Relaxed structures from a DFT study of interstitial H near the interface of HfO2 on GaN(0001)

They can include metastable forms and reference structures, such as a clean host or a free molecule. Learned potentials proposed many of the starting structures, and made any amorphous part.

A periodic cell (Ga75H5Hf36N75O73, charge +1), relaxed in r2SCAN:
264
Lattice="11.4785 0 0 -0.4415 11.47 0 0.3635 -0.1144 23.3649" pbc="T T T"
N 6.702 0.428 0.071
N 8.939 2.61 0.09
N 5.764 3.407 0.068
N 2.553 3.998 0.098
N 10.96 4.73 0.143
N 4.882 6.4 0.104
N 1.813 7.04 0.103
N 10.234 7.875 0.091
N 0.968 10.272 0.131
N 0.555 1.599 0.188
N 6.952 8.63 0.162
N 7.992 5.648 0.275
N 4.037 9.45 0.256
N 9.297 10.932 0.304
N 3.639 1.019 0.384
Ga 4.354 4.582 0.716
Ga 0.535 8.438 0.706
Ga 8.798 9.081 0.698
Ga 8.47 0.861 0.79
Ga 10.72 2.924 0.83
Ga 7.536 3.798 0.785
Ga 1.24 5.278 0.78
Ga 9.819 6.109 0.827
Ga 3.516 7.591 0.85
Ga 5.836 10.102 0.79
Ga 5.375 1.657 0.855
Ga 2.214 2.246 0.908
Ga 2.669 10.718 0.913
Ga 6.612 6.854 0.967
Ga -0.382 11.406 0.985
N 8.442 0.772 2.746
N 4.423 4.593 2.712
N 1.339 5.338 2.748
N 0.491 8.41 2.704
N 8.851 9.146 2.699
N 5.784 9.982 2.74
N 5.358 1.559 2.789
N 2.244 2.281 2.839
N 10.658 3.016 2.793
N 7.556 3.828 2.752
N 9.758 6.112 2.777
N 3.561 7.65 2.775
N 2.692 10.7 2.83
N 6.644 6.869 2.853
N 11.073 11.428 2.881
Ga 6.682 0.281 3.412
Ga 3.593 1.024 3.437
Ga 8.882 2.546 3.413
Ga 5.778 3.353 3.395
Ga 2.674 4.083 3.406
Ga 11.069 4.816 3.414
Ga 8.005 5.597 3.434
Ga 4.86 6.352 3.425
Ga 1.777 7.122 3.392
Ga 10.197 7.906 3.378
Ga 7.103 8.684 3.403
Ga 4.033 9.431 3.418
Ga 9.28 10.921 3.411
Ga 0.481 1.761 3.473
Ga 0.932 10.151 3.457
N 5.788 3.322 5.346
N 10.196 7.897 5.347
N 6.681 0.244 5.354
N 3.586 1.008 5.373
N 0.481 1.769 5.408
N 8.882 2.535 5.372
N 2.688 4.078 5.363
N 11.076 4.829 5.374
N 7.995 5.604 5.38
N 4.889 6.368 5.366
N 1.798 7.125 5.354
N 7.11 8.663 5.355
N 4.029 9.415 5.362
N 0.929 10.169 5.396
N 9.304 10.934 5.362
Ga 11.511 -0.022 6.009
Ga 8.442 0.746 6.011
Ga 5.361 1.523 5.974
Ga 2.256 2.284 5.994
Ga 10.642 3.053 6.036
Ga 7.558 3.814 5.998
Ga 4.458 4.583 5.992
Ga 1.36 5.345 6.011
Ga 9.764 6.116 6.012
Ga 6.659 6.883 6.003
Ga 3.562 7.637 6.005
Ga 0.474 8.387 6.023
Ga 8.872 9.158 6.022
Ga 5.792 9.931 6.005
Ga 2.703 10.688 6.003
N 5.373 1.5 7.91
N 2.266 2.277 7.935
N 7.572 3.804 7.947
N 4.476 4.578 7.933
N 2.703 10.684 7.947
N 11.52 -0.01 7.957
N 8.452 0.728 7.964
N 10.658 3.053 8.007
N 1.367 5.34 7.976
N 9.763 6.109 7.974
N 6.661 6.882 7.963
N 3.563 7.632 7.963
N 0.471 8.386 7.979
N 8.876 9.16 7.978
N 5.789 9.918 7.95
Ga 3.608 1.009 8.542
Ga 5.794 3.28 8.536
Ga 6.677 0.222 8.588
Ga 0.519 1.757 8.602
Ga 8.88 2.509 8.583
Ga 2.716 4.056 8.55
Ga 11.081 4.852 8.64
Ga 7.988 5.601 8.581
Ga 4.893 6.361 8.596
Ga 1.804 7.125 8.613
Ga 10.179 7.887 8.649
Ga 7.112 8.667 8.637
Ga 4.03 9.415 8.596
Ga 0.926 10.188 8.567
Ga 9.338 10.931 8.641
N 6.688 0.203 10.532
N 3.637 1.012 10.467
N 5.805 3.255 10.461
N 2.756 4.039 10.487
N 7.969 5.588 10.53
N 4.018 9.417 10.55
N 0.925 10.198 10.502
N 0.557 1.766 10.577
N 8.886 2.484 10.555
N 4.87 6.357 10.563
N 1.787 7.117 10.597
N 10.173 7.883 10.608
N 7.104 8.679 10.591
N 9.368 10.932 10.604
N 11.095 4.857 10.652
Ga 7.54 3.784 11.048
Ga 2.363 2.27 11.132
Ga 10.665 3.03 11.08
Ga 4.519 4.529 11.122
Ga 1.458 5.277 11.14
Ga 6.66 6.893 11.143
Ga 0.455 8.449 11.122
Ga 2.697 10.721 11.079
Ga 8.433 0.668 11.16
Ga 5.39 1.495 11.17
Ga 3.556 7.657 11.187
Ga 11.568 -0.021 11.255
Ga 9.692 6.119 11.291
Ga 5.758 9.942 11.267
Ga 8.866 9.16 11.352
O 10.598 2.797 12.935
O 7.509 3.663 12.917
O 4.81 4.211 12.946
H 8.843 9.247 12.903
O 2.502 11.029 12.863
O 5.38 1.271 12.976
O 2.508 2.394 13.029
O 2.067 5.257 12.951
O 6.405 6.879 12.987
O 0.624 8.623 12.996
O 0.329 0.08 13.129
O 8.311 0.597 13.081
O 9.247 6.22 13.067
O 3.389 7.859 13.078
O 5.622 9.925 13.126
Hf 8.808 2.457 13.892
Hf 1.542 7.041 13.884
Hf 0.703 1.925 13.984
Hf 6.453 5.085 14.089
Hf 3.928 0.809 14.172
Hf 5.137 8.018 14.174
Hf 3.354 4.331 14.334
Hf 1.229 10.193 14.323
O 4.712 6.012 14.624
Hf 6.875 11.075 14.597
O 11.452 5.968 14.674
O 6.819 8.992 14.946
Hf 9.442 6.165 14.998
O 8.946 4.087 15.057
O 1.888 0.799 15.155
O 1.491 3.396 15.221
O 3.085 10.422 15.161
O 10.463 1.835 15.376
O 2.426 5.914 15.426
O 7.736 1.676 15.489
O 3.993 2.518 15.459
O 1.441 8.272 15.478
O 5.567 0.354 15.558
O 7.447 6.308 15.564
O 6.049 4.076 15.789
O 11.326 10.159 15.783
O 8.547 10.714 15.858
O 4.301 8.343 16.115
O 9.721 7.927 16.209
Hf 0.715 4.948 16.32
Hf 7.853 8.821 16.606
Hf 10.712 0.167 16.667
Hf 6.028 2.193 16.698
O 10.017 5.247 16.836
Hf 4.192 10.349 16.847
Hf 9.395 3.129 16.898
Hf 2.536 2.199 17.041
Hf 3.017 7.084 17.022
Hf 0.024 8.579 17.138
O 6.242 10.109 17.132
O 4.684 5.845 17.334
O 2.461 4.355 17.358
Hf 6.713 5.423 17.41
O 0.85 1.204 17.545
O 0.748 6.584 17.541
O 7.563 3.402 17.578
O 11.403 3.627 17.648
O 3.546 0.474 17.708
O 6.962 7.465 17.878
O 2.114 8.88 17.855
O 9.814 1.419 18.04
O 4.43 2.776 18.111
O 10.703 10.184 18.189
O 6.141 0.88 18.358
O 8.266 9.546 18.623
Hf 3.865 4.673 18.797
O 8.46 5.727 18.781
Hf 10.443 5.563 18.85
O 4.442 9.855 18.863
O 3.139 6.716 19.13
O 10.363 7.61 19.119
Hf 6.429 10.514 19.133
Hf 11.537 2.243 19.195
O 5.9 4.775 19.236
O 2.118 2.742 19.323
Hf 4.347 1.025 19.616
O 10.07 3.687 19.646
Hf 8.06 7.555 19.615
Hf 2.885 8.908 19.712
Hf 9.697 10.444 19.936
O 11.417 0.552 20.331
O 8.397 0.107 20.412
O 6.507 8.824 20.352
O 2.392 10.702 20.384
O 5.554 2.416 20.7
O 1.362 5.127 20.746
O 5.75 -0.036 20.753
O 1.375 7.881 20.817
O 3.923 4.669 20.948
O 9.069 8.733 21.012
Hf 6.179 4.289 21.139
O 10.073 5.875 21.065
O 6.994 6.359 21.127
O 4.052 7.991 21.221
O 11.217 9.835 21.226
O 2.958 1.469 21.32
O 11.682 2.848 21.298
O 7.948 3.328 21.253
Hf 10.864 7.804 21.304
Hf 2.147 3.334 21.415
Hf 2.674 6.423 21.385
Hf 7.127 1.26 21.468
Hf 1.451 -0.059 21.62
Hf 9.997 3.904 21.674
Hf 5.958 7.834 21.943
H 8.262 5.754 22.644
H 4.162 9.452 22.632
H 3.93 0.978 22.728
H 9.759 10.842 22.657

A periodic cell (Ga75H5Hf36N75O73, charge -1), relaxed in r2SCAN:
264
Lattice="11.4785 0 0 -0.4415 11.47 0 0.3635 -0.1144 23.3649" pbc="T T T"
N 6.696 0.455 0.068
N 8.921 2.642 0.073
N 5.748 3.441 0.081
N 2.535 4.056 0.098
N 10.946 4.767 0.146
N 10.238 7.901 0.09
N 0.987 10.283 0.107
N 0.573 1.7 0.179
N 4.824 6.444 0.178
N 6.966 8.701 0.181
N 7.975 5.69 0.267
N 1.802 7.043 0.282
N 4.111 9.371 0.32
N 9.32 10.979 0.3
N 3.646 1.031 0.375
Ga 4.351 4.628 0.739
Ga 0.524 8.465 0.728
Ga 8.796 9.114 0.679
Ga 8.464 0.885 0.772
Ga 5.381 1.677 0.847
Ga 10.698 2.966 0.811
Ga 7.526 3.841 0.766
Ga 9.8 6.148 0.815
Ga 2.763 10.651 0.796
Ga 0.104 -0.004 0.925
Ga 2.236 2.268 0.912
Ga 1.203 5.273 0.875
Ga 6.582 6.934 0.886
Ga 5.835 10.113 0.865
Ga 3.524 7.625 0.989
N 8.448 0.797 2.743
N 7.555 3.851 2.749
N 4.42 4.608 2.743
N 0.487 8.433 2.733
N 8.863 9.174 2.706
N 0.051 -0.009 2.845
N 5.364 1.576 2.793
N 2.256 2.302 2.846
N 10.651 3.041 2.793
N 1.326 5.34 2.819
N 9.755 6.135 2.782
N 6.643 6.897 2.826
N 5.804 10.013 2.815
N 2.704 10.709 2.783
N 3.55 7.654 2.9
Ga 6.696 0.311 3.427
Ga 3.597 1.019 3.411
Ga 8.879 2.569 3.404
Ga 5.78 3.367 3.392
Ga 2.68 4.095 3.434
Ga 11.045 4.831 3.435
Ga 7.991 5.63 3.414
Ga 4.884 6.368 3.441
Ga 1.761 7.139 3.43
Ga 10.194 7.931 3.381
Ga 7.117 8.695 3.402
Ga 4.036 9.46 3.425
Ga 0.949 10.184 3.427
Ga 9.297 10.946 3.388
Ga 0.481 1.784 3.453
N 6.689 0.265 5.372
N 3.589 1.016 5.365
N 0.48 1.785 5.4
N 8.883 2.55 5.373
N 5.792 3.333 5.352
N 2.69 4.09 5.388
N 11.068 4.84 5.396
N 7.995 5.619 5.377
N 4.901 6.378 5.391
N 1.789 7.136 5.392
N 10.194 7.91 5.359
N 7.118 8.674 5.369
N 4.032 9.434 5.381
N 0.932 10.187 5.386
N 9.311 10.951 5.355
Ga 11.515 -0.008 6.002
Ga 8.45 0.76 6.012
Ga 5.361 1.535 5.974
Ga 2.258 2.289 5.986
Ga 10.64 3.062 6.04
Ga 7.562 3.829 5.994
Ga 4.465 4.595 5.998
Ga 1.354 5.354 6.025
Ga 9.758 6.131 6.019
Ga 6.669 6.897 6.014
Ga 3.566 7.652 6.003
Ga 0.469 8.408 6.026
Ga 8.876 9.178 6.024
Ga 5.797 9.946 6.004
Ga 2.703 10.7 6.001
N 5.375 1.507 7.913
N 2.264 2.28 7.93
N 7.578 3.812 7.948
N 4.48 4.585 7.938
N 2.701 10.688 7.947
N 11.519 -0.002 7.958
N 8.455 0.735 7.968
N 10.656 3.059 8.015
N 1.364 5.344 7.991
N 9.762 6.117 7.984
N 6.669 6.891 7.978
N 3.566 7.641 7.967
N 0.467 8.396 7.986
N 8.881 9.173 7.988
N 5.793 9.928 7.955
Ga 3.606 1.012 8.534
Ga 5.8 3.288 8.534
Ga 2.719 4.058 8.546
Ga 6.682 0.229 8.597
Ga 0.519 1.763 8.605
Ga 8.879 2.512 8.594
Ga 7.992 5.604 8.595
Ga 4.894 6.37 8.596
Ga 1.805 7.134 8.613
Ga 7.115 8.681 8.645
Ga 4.034 9.423 8.598
Ga 0.924 10.195 8.57
Ga 11.078 4.859 8.654
Ga 10.178 7.894 8.66
Ga 9.337 10.944 8.655
N 6.69 0.207 10.544
N 3.632 1.008 10.45
N 5.811 3.262 10.453
N 2.763 4.035 10.477
N 7.973 5.584 10.544
N 0.923 10.195 10.503
N 0.555 1.766 10.577
N 8.883 2.476 10.562
N 4.872 6.362 10.558
N 1.788 7.118 10.592
N 10.171 7.878 10.621
N 7.106 8.691 10.597
N 4.025 9.422 10.552
N 9.362 10.94 10.622
N 11.093 4.859 10.668
Ga 2.366 2.266 11.128
Ga 10.66 3.027 11.089
Ga 7.543 3.777 11.067
Ga 4.524 4.535 11.12
Ga 1.467 5.274 11.135
Ga 6.663 6.899 11.135
Ga 0.456 8.446 11.13
Ga 2.698 10.721 11.079
Ga 8.424 0.668 11.215
Ga 5.381 1.503 11.152
Ga 3.559 7.66 11.191
Ga 11.569 -0.023 11.262
Ga 9.687 6.119 11.332
Ga 5.759 9.95 11.295
Ga 8.867 9.163 11.365
O 5.333 1.313 12.945
O 10.585 2.78 12.934
O 7.533 3.643 12.93
O 4.851 4.23 12.93
O 2.107 5.247 12.921
H 8.86 9.239 12.912
O 2.508 11.013 12.86
O 2.517 2.367 13.008
O 6.441 6.896 12.971
O 0.623 8.6 12.999
O 0.335 0.056 13.126
O 8.278 0.588 13.143
O 9.223 6.209 13.108
O 3.398 7.855 13.067
O 5.624 9.924 13.154
Hf 8.821 2.432 13.944
Hf 1.55 7.007 13.873
Hf 0.698 1.911 13.982
Hf 6.502 5.112 14.07
Hf 3.921 0.822 14.164
Hf 5.163 8.037 14.164
Hf 3.397 4.323 14.333
Hf 1.245 10.167 14.329
O 11.461 5.937 14.648
O 4.753 6.03 14.599
Hf 6.894 11.023 14.737
O 6.887 8.941 14.941
O 1.521 3.396 15.141
O 8.956 4.086 15.081
Hf 9.477 6.158 15.051
O 1.887 0.8 15.155
O 3.083 10.435 15.157
O 10.474 1.785 15.347
O 2.448 5.864 15.388
O 5.556 0.41 15.528
O 3.986 2.531 15.464
O 1.526 8.249 15.452
O 7.79 1.69 15.596
O 7.475 6.337 15.611
O 6.065 4.082 15.731
O -0.098 10.123 15.811
O 8.592 10.649 15.87
O 4.358 8.376 16.063
Hf 0.726 4.883 16.309
O 9.74 7.885 16.292
Hf 10.724 0.118 16.664
Hf 5.995 2.231 16.674
Hf 7.856 8.733 16.66
Hf 4.176 10.357 16.85
Hf 9.363 3.104 16.94
O 10.063 5.194 16.871
Hf 3.007 7.135 16.924
Hf 2.487 2.173 17.045
O 6.269 10.21 17.004
O 4.655 5.796 17.246
Hf 0.134 8.584 17.239
O 2.43 4.287 17.367
Hf 6.653 5.462 17.402
O 0.782 6.566 17.407
O 11.463 3.419 17.471
O 0.87 1.07 17.569
O 7.533 3.492 17.607
O 3.596 0.526 17.696
O 2.18 8.905 17.84
O 6.786 7.51 17.925
O 9.791 1.38 18.033
O 4.448 2.842 18.115
O 10.632 10.161 18.188
O 6.175 0.939 18.309
O 8.188 9.547 18.624
Hf 3.806 4.759 18.8
Hf 10.426 5.709 18.835
O 8.489 5.951 18.759
O 4.516 9.762 18.785
O 3.03 6.692 18.922
O 10.856 7.676 19.142
Hf 6.41 10.583 19.078
Hf 11.505 2.194 19.152
O 2.089 2.657 19.324
O 5.866 4.923 19.261
O 10.09 3.755 19.506
Hf 4.395 1.211 19.576
Hf 7.729 7.558 19.808
Hf 3.069 8.725 19.809
Hf 9.649 10.407 19.927
O 2.223 10.502 20.204
O 11.427 0.492 20.284
O 8.406 0.146 20.413
O 6.44 9.005 20.462
O 5.763 0.086 20.667
O 5.612 2.51 20.664
O 1.396 5.037 20.793
O 3.898 4.519 20.942
O 9.089 8.6 20.873
O 10.107 5.888 21.021
O 4.168 7.277 20.971
O 1.532 7.813 21.036
O 11.591 2.812 21.234
O 7.938 3.446 21.24
Hf 6.111 4.449 21.172
O 6.85 6.46 21.249
O 2.994 1.368 21.265
Hf 10.957 7.787 21.271
H 4.203 9.469 21.26
O 11.13 9.799 21.274
Hf 2.083 3.214 21.429
Hf 7.132 1.333 21.451
Hf 1.063 11.263 21.493
Hf 9.962 3.934 21.589
Hf 2.657 6.244 21.673
Hf 5.525 8.243 22.032
H 8.236 5.798 22.636
H 3.945 0.991 22.718
H 9.775 10.891 22.652

A periodic cell (Ga75H5Hf36N75O73, charge -1), relaxed in r2SCAN:
264
Lattice="11.4785 0 0 -0.4415 11.47 0 0.3635 -0.1144 23.3649" pbc="T T T"
N 1.8 6.926 0.028
N 0.942 10.334 0.006
N 6.73 0.453 0.067
N 8.954 2.621 0.076
N 5.772 3.399 0.072
N 2.576 3.952 0.112
N 10.966 4.729 0.124
N 4.874 6.418 0.128
N 10.289 7.897 0.104
N 4.251 9.409 0.1
N 0.564 1.637 0.181
N 7.035 8.638 0.204
N 8.015 5.653 0.268
N 9.317 10.943 0.314
N 3.671 0.95 0.393
Ga 4.367 4.602 0.712
Ga 0.658 8.457 0.714
Ga 8.841 9.081 0.723
Ga 8.485 0.869 0.773
Ga 10.73 2.934 0.82
Ga 7.546 3.804 0.77
Ga 1.258 5.24 0.769
Ga 9.849 6.131 0.813
Ga 5.879 10.102 0.808
Ga 2.776 10.527 0.764
Ga 5.385 1.637 0.862
Ga 2.258 2.185 0.899
Ga 6.624 6.876 0.941
Ga 3.472 7.696 0.875
Ga -0.348 11.42 0.952
H 2.265 8.875 1.33
N 8.471 0.771 2.745
N 7.577 3.821 2.749
N 4.448 4.577 2.719
N 1.359 5.327 2.746
N 0.472 8.387 2.75
N 8.879 9.145 2.728
N 5.387 1.552 2.801
N 2.27 2.268 2.838
N 10.678 3.015 2.792
N 9.777 6.104 2.775
N 6.673 6.86 2.849
N 3.604 7.606 2.835
N 5.823 9.984 2.778
N 2.733 10.7 2.787
N -0.372 11.422 2.861
Ga 6.712 0.276 3.416
Ga 3.616 0.993 3.41
Ga 8.902 2.543 3.404
Ga 5.799 3.342 3.388
Ga 2.696 4.072 3.393
Ga 11.09 4.814 3.406
Ga 8.024 5.593 3.421
Ga 4.898 6.334 3.426
Ga 1.801 7.12 3.388
Ga 10.208 7.896 3.394
Ga 7.125 8.675 3.399
Ga 4.05 9.421 3.393
Ga 0.983 10.14 3.416
Ga 9.314 10.919 3.4
Ga 0.506 1.752 3.453
N 5.808 3.313 5.35
N 6.704 0.242 5.367
N 3.606 1 5.369
N 0.497 1.763 5.4
N 8.9 2.53 5.373
N 2.706 4.071 5.362
N 11.093 4.822 5.377
N 8.015 5.595 5.38
N 4.918 6.352 5.383
N 1.813 7.114 5.366
N 10.205 7.885 5.372
N 7.13 8.653 5.366
N 4.049 9.409 5.363
N 0.95 10.164 5.383
N 9.326 10.93 5.363
Ga 8.464 0.74 6.008
Ga 5.376 1.515 5.968
Ga 2.276 2.275 5.978
Ga 10.661 3.045 6.028
Ga 7.575 3.808 5.993
Ga 4.476 4.574 5.989
Ga 1.378 5.337 6.006
Ga 9.779 6.106 6.015
Ga 6.682 6.874 6.005
Ga 3.584 7.629 5.99
Ga 0.491 8.383 6.01
Ga 8.888 9.155 6.022
Ga 5.807 9.923 5.996
Ga 2.722 10.679 5.987
Ga 11.094 11.439 5.995
N 5.386 1.495 7.912
N 2.276 2.271 7.928
N 7.585 3.799 7.949
N 4.488 4.571 7.936
N 2.715 10.676 7.942
N 11.533 -0.016 7.954
N 8.466 0.724 7.967
N 10.669 3.047 8.008
N 1.378 5.332 7.98
N 9.775 6.101 7.983
N 6.678 6.876 7.973
N 3.578 7.626 7.961
N 0.483 8.381 7.978
N 8.89 9.158 7.987
N 5.803 9.913 7.951
Ga 3.617 1 8.531
Ga 5.807 3.275 8.533
Ga 2.727 4.048 8.547
Ga 6.691 0.216 8.586
Ga 0.531 1.751 8.596
Ga 8.891 2.503 8.584
Ga 11.093 4.846 8.643
Ga 8.001 5.594 8.589
Ga 4.904 6.356 8.592
Ga 1.817 7.121 8.606
Ga 10.193 7.882 8.649
Ga 7.124 8.664 8.638
Ga 4.042 9.409 8.591
Ga 0.938 10.181 8.562
Ga 9.351 10.929 8.644
N 6.696 0.2 10.535
N 3.639 1.005 10.456
N 5.813 3.254 10.459
N 2.763 4.033 10.485
N 7.976 5.583 10.541
N 4.027 9.414 10.55
N 0.931 10.192 10.5
N 0.562 1.761 10.573
N 8.89 2.478 10.557
N 4.877 6.354 10.562
N 1.795 7.113 10.593
N 10.18 7.876 10.613
N 7.113 8.678 10.594
N 9.373 10.932 10.612
N 11.101 4.854 10.66
Ga 2.368 2.263 11.13
Ga 10.669 3.024 11.08
Ga 7.546 3.778 11.06
Ga 4.525 4.527 11.124
Ga 1.468 5.274 11.141
Ga 6.665 6.892 11.146
Ga 0.464 8.444 11.126
Ga 2.703 10.715 11.081
Ga 8.436 0.666 11.181
Ga 5.39 1.492 11.155
Ga 3.562 7.654 11.192
Ga 11.576 -0.026 11.259
Ga 9.697 6.116 11.311
Ga 5.766 9.94 11.277
Ga 8.874 9.157 11.355
O 10.59 2.792 12.93
O 7.515 3.662 12.927
O 4.815 4.22 12.945
O 2.074 5.256 12.947
H 8.854 9.243 12.904
O 2.497 11.021 12.862
O 5.352 1.288 12.955
O 2.505 2.381 13.02
O 6.415 6.895 12.986
O 0.622 8.615 13
O 0.326 0.072 13.128
O 8.297 0.6 13.105
O 9.242 6.22 13.086
O 3.386 7.863 13.075
O 5.629 9.923 13.134
Hf 8.813 2.455 13.921
Hf 1.535 7.031 13.892
Hf 0.693 1.924 13.988
Hf 6.46 5.099 14.09
Hf 3.915 0.824 14.164
Hf 5.138 8.035 14.18
Hf 3.362 4.334 14.345
Hf 1.232 10.184 14.342
O 4.714 6.03 14.611
O 11.443 5.968 14.681
Hf 6.889 11.068 14.656
Hf 9.438 6.169 15.027
O 6.825 8.985 14.967
O 8.949 4.093 15.07
O 1.874 0.794 15.151
O 1.491 3.406 15.189
O 3.089 10.439 15.159
O 10.463 1.826 15.36
O 2.425 5.896 15.428
O 5.565 0.394 15.533
O 7.759 1.689 15.535
O 3.974 2.531 15.454
O 1.472 8.264 15.475
O 7.44 6.319 15.582
O 6.04 4.084 15.765
O -0.147 10.14 15.8
O 8.556 10.699 15.861
O 4.306 8.376 16.105
O 9.696 7.923 16.23
Hf 0.702 4.93 16.335
Hf 10.714 0.162 16.669
Hf 5.999 2.217 16.706
Hf 7.83 8.81 16.657
Hf 4.203 10.393 16.846
Hf 9.368 3.124 16.927
O 10.007 5.24 16.869
Hf 2.99 7.132 16.989
Hf 2.508 2.198 17.052
O 6.25 10.176 17.101
Hf -0.003 8.578 17.202
O 4.648 5.829 17.285
O 2.415 4.33 17.386
Hf 6.671 5.449 17.427
O 0.729 6.583 17.512
O 0.845 1.153 17.55
O 7.531 3.444 17.596
O 11.41 3.537 17.567
O 3.561 0.511 17.682
O 6.876 7.494 17.909
O 2.048 8.904 17.853
O 9.794 1.414 18.035
O 4.436 2.838 18.092
O 10.631 10.2 18.189
O 6.106 0.907 18.334
O 8.191 9.561 18.654
Hf 3.818 4.738 18.807
O 8.432 5.811 18.811
O 4.435 9.801 18.817
Hf 10.41 5.648 18.869
O 3.105 6.741 19.033
O 10.447 7.673 19.099
Hf 11.537 2.243 19.188
O 5.864 4.863 19.25
Hf 6.372 10.557 19.154
O 2.172 2.598 19.301
Hf 4.296 1.167 19.617
O 10.077 3.717 19.601
Hf 7.893 7.583 19.73
Hf 2.85 8.937 19.706
Hf 9.634 10.466 19.939
O 11.333 0.584 20.333
O 2.346 10.75 20.305
O 8.339 0.152 20.414
O 6.43 8.914 20.436
O 1.447 5.054 20.572
O 5.691 0.054 20.72
O 5.542 2.507 20.677
O 1.342 7.871 20.788
O 3.933 4.688 20.971
O 9.04 8.732 20.999
O 10.114 5.895 21.056
O 3.989 7.918 21.108
Hf 6.157 4.418 21.169
O 6.907 6.443 21.181
O 11.183 9.859 21.174
O 11.688 2.873 21.269
O 7.935 3.405 21.255
Hf 10.854 7.847 21.324
O 2.975 1.487 21.361
Hf 2.635 6.423 21.378
Hf 7.076 1.329 21.474
Hf 2.16 3.33 21.456
Hf 1.438 -0.045 21.593
Hf 9.991 3.916 21.655
Hf 5.754 8.045 22.088
H 8.264 5.776 22.643
H 3.988 0.926 22.739
H 9.774 10.831 22.666
